DFT results

[HSE06 on r²SCAN geometries] amorphous InGaZnO4 (cooled at 3 K/ps), O atom (bonded to 3 Ga; 3.71 Å from the defect) at an O vacancy holding one H (charge -1; as H on metal; the missing O was bonded to 1 In, 1 Ga and 2 Zn; nearest metals Ga at 1.7 Å, Zn at 1.9 Å, In at 2.4 Å, Zn at 2.5 Å and Ga at 3.5 Å) (remark: such values missed their lab check; a learned potential made the glass; it may ionize in a larger cell; metals trap two of the electrons, and in HSE06 such forms are almost never as stable as charge +1): ¹⁷O NMR quadrupolar coupling parameter C_Q = 4.34 MHz